In [I-43d] was studied in AM05, where its calculated VBM–CBM gap equals 0.00 eV. Measurements on In (phase not stated) find a band gap of 0 eV (a metal, no gap).
Y2Sc3InP6 [Cm] was studied in r²SCAN (remark: doubtful: it includes the strain energy of another functional's geometry), where its heat of formation equals -1.42 eV/atom.
Within r²SCAN, ZrSiO$_{4}$ [P321] is found to have a calculated E$_{g}$^dir of 5.234 eV.
Within GGA-PBE, ZrMoN$_{2}$ [P-6m2] (+1% biaxial strain parallel to (0001)) is found to have a density of states within about 0.2 eV of the Fermi energy of 0.259 states/eV per atom and a mean magnitude of the group velocity on the Fermi surface of 2.355 10⁵ m/s.